Simulation summary

Q: What does PBEsol+DMFT give for MoNiAu2 (space group #99)?
A: The largest lasting moment of a d shell in the paramagnet is 0.202 μB, the largest instantaneous moment of a d shell is 1.807 μB and the mass enhancement of the quasiparticles is 1.237.

Q: What does PBEsol+DMFT give for a NiTaO4(110) slab (space group #109) (7.0 Å film)?
A: The largest lasting moment of a d shell in the paramagnet is 1.027 μB and the largest instantaneous moment of a d shell is 1.380 μB.

Q: What does PBEsol+DMFT give for Cu replacing Mn (CuMn) in Cu2Sb-type manganese aluminum germanide (1 in 8)?
A: The largest lasting moment of a d shell in the paramagnet is 2.269 μB and the largest instantaneous moment of a d shell is 2.774 μB.

Task: estimate the PBEsol+DMFT result for Hf5ZrCo4 (space group P4/mmm).
Answer: largest lasting moment of a d shell in the paramagnet 0.512 μB, largest instantaneous moment of a d shell 1.506 μB and mass enhancement of the quasiparticles 1.655

Task: estimate the PBEsol+DMFT result for a (110) film of Mn2FeGa (about 8 Å thick, with Al for the outermost Ga).
Answer: largest lasting moment of a d shell in the paramagnet 3.203 μB and largest instantaneous moment of a d shell 3.426 μB

Task: estimate the PBEsol+DMFT result for a Ta2NbVN4(11-20) slab (space group #187) (7.2 Å film).
Answer: largest lasting moment of a d shell in the paramagnet 0.870 μB, largest instantaneous moment of a d shell 1.912 μB and mass enhancement of the quasiparticles 1.395

Task: estimate the PBEsol+DMFT result for CaNi4AsP2 (space group P4/mmm).
Answer: largest lasting moment of a d shell in the paramagnet 0.077 μB and largest instantaneous moment of a d shell 0.979 μB

Task: estimate the PBEsol+DMFT result for FePd3Ag (space group #12) (remark: doubtful: the cells may differ in a second way, such as a distortion that only some of them made, so their differences needn't come from the stated change).
Answer: largest lasting moment of a d shell in the paramagnet 2.834 μB and largest instantaneous moment of a d shell 2.983 μB

Q: What does PBEsol+DMFT give for NiGeP3 (space group Cc)?
A: The largest lasting moment of a d shell in the paramagnet is 0.068 μB, the largest instantaneous moment of a d shell is 1.014 μB and the mass enhancement of the quasiparticles is 1.107.

Task: estimate the PBEsol+DMFT result for BaIrNiAs2 (space group I-4m2).
Answer: largest lasting moment of a d shell in the paramagnet 0.154 μB, largest instantaneous moment of a d shell 1.006 μB and mass enhancement of the quasiparticles 1.175

Q: What does PBEsol+DMFT give for BaCoS2O8 (space group C2/m)?
A: The largest lasting moment of a d shell in the paramagnet is 2.876 μB and the largest instantaneous moment of a d shell is 2.898 μB.

Task: estimate the PBEsol+DMFT result for Zn substituting for Ge in FeGe2 (space group I4/mcm) (1 in 16).
Answer: largest lasting moment of a d shell in the paramagnet 0.996 μB and largest instantaneous moment of a d shell 1.924 μB

Task: estimate the PBEsol+DMFT result for Cd substituting for Ag in CoAg (space group P-3m1) (1 in 18).
Answer: largest lasting moment of a d shell in the paramagnet 1.053 μB and largest instantaneous moment of a d shell 1.697 μB

Q: What does PBEsol+DMFT give for 1T-vanadium disulfide?
A: The largest lasting moment of a d shell in the paramagnet is 0.451 μB and the largest instantaneous moment of a d shell is 1.843 μB.

Q: What does PBEsol+DMFT give for Fe3Sn (space group #221)?
A: The largest lasting moment of a d shell in the paramagnet is 1.809 μB, the largest instantaneous moment of a d shell is 2.321 μB and the mass enhancement of the quasiparticles is 4.891.

Q: What does PBEsol+DMFT give for a neutral Se vacancy (3-fold site) in Mn4CrSe8 (space group R-3m) (26-atom cell)?
A: The largest lasting moment of a d shell in the paramagnet is 4.176 μB and the largest instantaneous moment of a d shell is 4.258 μB.

Q: What does PBEsol+DMFT give for MgFe2Pd9 (space group #123)?
A: The largest lasting moment of a d shell in the paramagnet is 2.974 μB and the largest instantaneous moment of a d shell is 3.082 μB.

Task: estimate the PBEsol+DMFT result for Y2Mn3FeSi4 (space group #115).
Answer: largest lasting moment of a d shell in the paramagnet 2.432 μB and largest instantaneous moment of a d shell 2.879 μB

Task: estimate the PBEsol+DMFT result for a neutral vacant N site (VN) (next to 4 Mo and 2 Nb) in NbMoN2 (space group #51) (32-atom cell).
Answer: largest lasting moment of a d shell in the paramagnet 0.130 μB and largest instantaneous moment of a d shell 1.696 μB

Task: estimate the PBEsol+DMFT result for YFeGe2 (space group #166) (remark: not the ground state).
Answer: largest lasting moment of a d shell in the paramagnet 1.000 μB and largest instantaneous moment of a d shell 1.962 μB

Task: estimate the PBEsol+DMFT result for Ti4VGa5 (space group P4/mmm).
Answer: largest lasting moment of a d shell in the paramagnet 0.306 μB, largest instantaneous moment of a d shell 1.879 μB and mass enhancement of the quasiparticles 1.304

Q: What does PBEsol+DMFT give for Mn replacing Ca (MnCa) in calcium tungstate (CaWO4) (space group #88) (12.5% Mn)?
A: The largest lasting moment of a d shell in the paramagnet is 4.885 μB and the largest instantaneous moment of a d shell is 4.897 μB.

Q: What does PBEsol+DMFT give for PbMn2Cl6 (space group #162)?
A: The largest lasting moment of a d shell in the paramagnet is 4.871 μB and the largest instantaneous moment of a d shell is 4.883 μB.

Task: estimate the PBEsol+DMFT result for V2CrB6 (space group #191).
Answer: largest lasting moment of a d shell in the paramagnet 0.713 μB, largest instantaneous moment of a d shell 2.010 μB and mass enhancement of the quasiparticles 1.553